BiO2 [No. 15] by HSE06 -> theoretical bandgap energy 2.36 eV [observed: optical gap = 2.0 eV (monoclinic, powder, UV-Vis diffuse reflectance)]
Hg3Au2S4 [I222] by r²SCAN+rVV10 -> theoretical minimum vertical gap between the valence and conduction bands 1.70 eV
NaCrAs [No. 62] by r²SCAN+rVV10 -> cell volume per atom 19.5 Å³ per atom
Sr2InO3Br [No. 129] by r²SCAN+rVV10 -> theoretical minimum vertical gap between the valence and conduction bands 3.54 eV
KFe2As2 [No. 139] by PBE -> total magnetic moment per atom 0.00 μB/atom
Cs2Au4Si [No. 216] by PBE -> density 8.27 g/cm3, cohesive energy (E_coh) 3.01 eV/atom, DOS at EF 0.14 per eV per atom
CaLaFeAs4 [Fmm2] by r²SCAN -> formation energy per atom -0.85 eV/atom
Cs4Ag2Te3 [No. 63] by r²SCAN -> density 4.61 g/cm3, decomposition energy ΔEd (compound minus competing phases) 82 meV per atom, cohesive energy (E_coh) 2.53 eV/atom
CmHBr2 [No. 194] by r²SCAN+rVV10 -> highest magnetic moment on any atom 6.30 Bohr magnetons, saturation magnetic polarisation Js 0.00 T, FM stabilisation energy against the most favourable competing order -7 meV per magnetic atom
U3AsN4 [No. 123] by r²SCAN -> total magnetic moment per atom 0.38 μB/atom
Cs7Sr17I39 [No. 1] by r²SCAN+rVV10 -> density 4.64 g/cm3, decomposition energy ΔEd (compound minus competing phases) 24 meV per atom, cohesive energy (E_coh) 3.37 eV/atom, DOS at EF 0.00 per eV per atom
Ca4Ga3 [No. 129] by r²SCAN -> highest magnetic moment on any atom 0.21 Bohr magnetons, saturation magnetic polarisation Js 0.06 T, magnitude of the spin polarisation of the Fermi-level density of states 61 %, FM stabilisation energy against the most favourable competing order 12.9 meV per magnetic atom